Simulation summary

Formula	Space group	System	Method	Result
O8SnZr3	P-43m, cubic	-	r²SCAN	energy of formation -3.28 eV per atom
(010)-oriented NiRh4Zn surface	C2/m, monoclinic	11.8-Å-thick slab	LDA	density of states within about 0.2 eV of the Fermi level 1.681 states/eV per atom